First-principles data

Formula  System  Theory  d_min(Al_ads···C_surf), nonbonded [angstrom]  Largest Al-Cl bond length change upon adsorption [angstrom]
AlMe2Cl adsorbed on graphite(0001)  not dissociated, surface concentration 0.77E14 cm-2  r2SCAN+rVV10  3.11  0.012